Formula, Method, E_a [eV], ΔE_rxn [eV]
elimination of CF2 from (HO)(H3C)(H3SiO)Si-CF3, MP2 (PySCF), 1.469, 0.677